Calculated properties

According to DFT-HSE06, interstitial Ta in Ga3AlP4 [P-43m] (an ordered alloy, with the pure elements as reservoirs) (remark: a lower state may be missing; a hybrid suits this metal reservoir poorly; not checked against measurements) has a formation energy with Fermi level in mid gap of 3.93 eV, a most stable charge with Fermi level in mid gap of 1 e, a formation energy with Fermi level at valence band top (charge +2) of 1.75 eV, a formation energy with Fermi level at valence band top (charge +1) of 2.79 eV, a formation energy with Fermi level at valence band top (charge 0) of 4.33 eV and a formation energy with Fermi level at valence band top (charge -1) of 6.38 eV.